DFT results

Hf4NiGe (I422) by r2SCAN -> E_f -0.5 eV/atom